Computed values

When the uncharged aqueous species [TiO(CHO2)(OH)(H2O)3] (distorted octahedral, singlet, ligand bound by 1 carboxyl O; ligand, in any protonation state: formate) is calculated with B3LYP-D4/C-PCM with no outer waters, the O–H bond length of the H with the most positive partial charge is 0.972 angstrom, the E_ZPE is 299.0 kJ/mol and the CN_Ti is 6.

We ran B3LYP-D4/C-PCM with no outer waters on Hg(C2H8N2)(H2O)3²⁺ (aq) (distorted square pyramidal, singlet, ligand bound by 2 amine N; ligand, in any protonation state: ethylenediamine) and found that its O–H bond length of the H with the most positive partial charge is 0.973 angstrom, its E_ZPE is 487.8 kJ/mol and its CN_Hg is 5.

We ran B3LYP-D4/C-PCM with no outer waters on Rh(OH)2(H2O)4⁺ (aq) (geometry: octahedral, multiplicity: 1) and found that its O–H bond length of the H with the most positive partial charge is 0.975 angstrom, its E_ZPE is 337.0 kJ/mol and its CN_Rh is 6.

When Sc(OH)(H2O)5²⁺ (aq) (geometry: octahedral, multiplicity: 1) is calculated with B3LYP-D4/C-PCM with no outer waters, the O–H bond length of the H with the most positive partial charge is 0.971 angstrom, the E_ZPE is 347.9 kJ/mol and the CN_Sc is 6.

When Fe(C3H4N2)(H2O)5²⁺ (aq) (octahedral, quintet, ligand bound by 1 ring N, protonated at ring N; ligand, in any protonation state: imidazole) is calculated with B3LYP-D4/C-PCM with no outer waters, the O–H bond length of the H with the most positive partial charge is 0.971 angstrom, the E_ZPE is 509.0 kJ/mol and the CN_Fe is 6.

We ran B3LYP-D4/C-PCM with no outer waters on the uncharged aqueous species [AsCl(OH)2] (trigonal-pyramidal coordination, total spin 0) and found that its O–H bond length of the H with the most positive partial charge is 0.975 angstrom, its E_ZPE is 73.6 kJ/mol and its CN_As is 3.

When Fe(NH2O)(H2O)5²⁺ (aq) (octahedral, sextet, ligand bound by 1 O on N; ligand, in any protonation state: hydroxylamine) is calculated with B3LYP-D4/C-PCM with no outer waters (remark: a ligand is largely a radical, so the oxidation state is only formal), the O–H bond length of the H with the most positive partial charge is 0.972 angstrom, the E_ZPE is 393.5 kJ/mol and the CN_Fe is 6.

We ran B3LYP-D4/C-PCM with no outer waters on aqueous-phase [TaOCl(OH)3(H2O)]− (distorted octahedral, S = 0) and found that its O–H bond length of the H with the most positive partial charge is 0.972 angstrom, its E_ZPE is 174.8 kJ/mol and its CN_Ta is 6.

We ran B3LYP-D4/C-PCM with no outer waters on aqueous [Co(CH2N5)(H2O)5]²⁺ (octahedral, quintet, ligand bound by 1 ring N; ligand, in any protonation state: 5-aminotetrazolate) (remark: a ligand is largely a radical, so the oxidation state is only formal) and found that its O–H bond length of the H with the most positive partial charge is 0.972 angstrom, its E_ZPE is 460.9 kJ/mol and its CN_Co is 6.

When aqueous [MnO3(OH)]⁻ (tetrahedral, doublet) is calculated with B3LYP-D4/C-PCM with no outer waters, the O–H bond length of the H with the most positive partial charge is 0.973 angstrom, the E_ZPE is 58.7 kJ/mol and the CN_Mn is 4.

When the aqueous [Cu(C2O4)2(H2O)]²⁻ ion (square pyramidal, doublet, ligand bound by 4 carboxyl O; ligand, in any protonation state: oxalate) is calculated with B3LYP-D4/C-PCM with no outer waters, the O–H bond length of the H with the most positive partial charge is 0.970 angstrom, the E_ZPE is 198.9 kJ/mol and the CN_Cu is 5.

When aqueous [CeCl2(H2O)6]²⁺ (square antiprismatic, singlet) is calculated with B3LYP-D4/C-PCM with no outer waters, the O–H bond length of the H with the most positive partial charge is 0.971 angstrom, the E_ZPE is 386.1 kJ/mol and the CN_Ce is 8.

We ran B3LYP-D4/C-PCM with no outer waters on aqueous [Ga(NH2OH)2(H2O)4]³⁺ (octahedral, singlet, ligand bound by 2 O on N, protonated at amine N ×2; ligand, in any protonation state: hydroxylamine) and found that its O–H bond length of the H with the most positive partial charge is 0.974 angstrom, its E_ZPE is 499.9 kJ/mol and its CN_Ga is 6.

When the aqueous [Fe(C2H4O7P2)(H2O)4]²⁻ ion (octahedral, quintet, ligand bound by 2 phosphoryl O, protonated at alcohol O; ligand, in any protonation state: 1-hydroxyethane-1,1-diphosphonate) is calculated with B3LYP-D4/C-PCM with no outer waters, the O–H bond length of the H with the most positive partial charge is 0.971 angstrom, the E_ZPE is 477.8 kJ/mol and the CN_Fe is 6.

We ran B3LYP-D4/C-PCM with no outer waters on the uncharged aqueous species [Pt(C2O4)(H2O)2] (square planar, singlet, ligand bound by 2 carboxyl O; ligand, in any protonation state: oxalate) and found that its O–H bond length of the H with the most positive partial charge is 0.975 angstrom, its E_ZPE is 205.2 kJ/mol and its CN_Pt is 4.

We ran B3LYP-D4/C-PCM with no outer waters on aqueous [Sn(C6H5O7)(H2O)]⁻ (distorted seesaw, singlet, ligand bound by 1 alcohol O and 2 carboxyl O, protonated at carboxyl O; ligand, in any protonation state: citrate) and found that its O–H bond length of the H with the most positive partial charge is 0.970 angstrom, its E_ZPE is 368.7 kJ/mol and its CN_Sn is 4.

We ran B3LYP-D4/C-PCM with no outer waters on Zn(HS)(H2O)4⁺ (aq) (distorted trigonal bipyramidal, singlet; ligand, in any protonation state: sulfide) and found that its O–H bond length of the H with the most positive partial charge is 0.972 angstrom, its E_ZPE is 278.9 kJ/mol and its CN_Zn is 5.

We ran B3LYP-D4/C-PCM with no outer waters on Ga(SO3)(H2O)5⁺ (aq) (octahedral, singlet, ligand bound by 1 O; ligand, in any protonation state: sulfite) and found that its O–H bond length of the H with the most positive partial charge is 0.974 angstrom, its E_ZPE is 362.0 kJ/mol and its CN_Ga is 6.

When FeBr(H2O)5²⁺ (aq) (high-spin octahedral, S = 5/2) is calculated with B3LYP-D4/C-PCM with no outer waters, the O–H bond length of the H with the most positive partial charge is 0.973 angstrom, the E_ZPE is 327.2 kJ/mol and the CN_Fe is 6.

When Fe(NH3)3(OH)(H2O)2²⁺ (aq) (high-spin octahedral, S = 5/2) is calculated with B3LYP-D4/C-PCM with no outer waters, the O–H bond length of the H with the most positive partial charge is 0.972 angstrom, the E_ZPE is 460.9 kJ/mol and the CN_Fe is 6.

We ran B3LYP-D4/C-PCM with no outer waters on the aqueous [RhCl5(H2O)]²⁻ ion (geometry: octahedral, multiplicity: 1) and found that its O–H bond length of the H with the most positive partial charge is 0.975 angstrom, its E_ZPE is 81.3 kJ/mol and its CN_Rh is 6.

We ran B3LYP-D4/C-PCM with no outer waters on aqueous [Ni(C7H3NO4)(H2O)3] (octahedral, triplet, ligand bound by 2 carboxyl O and 1 ring N; ligand, in any protonation state: dipicolinate) and found that its O–H bond length of the H with the most positive partial charge is 0.971 angstrom, its E_ZPE is 446.1 kJ/mol and its CN_Ni is 6.

We ran B3LYP-D4/C-PCM with no outer waters on Cu(C2H3N3)2(H2O)3²⁺ (aq) (square pyramidal, doublet, ligand bound by 2 ring N, protonated at ring N ×2; ligand, in any protonation state: 1,2,4-triazole) and found that its O–H bond length of the H with the most positive partial charge is 0.972 angstrom, its E_ZPE is 521.3 kJ/mol and its CN_Cu is 5.

When aqueous [In(H2PO4)(H2O)5]²⁺ (octahedral, singlet, ligand bound by 1 phosphoryl O, protonated at phosphoryl O ×2; ligand, in any protonation state: phosphate) is calculated with B3LYP-D4/C-PCM with no outer waters, the O–H bond length of the H with the most positive partial charge is 0.974 angstrom, the E_ZPE is 429.1 kJ/mol and the CN_In is 6.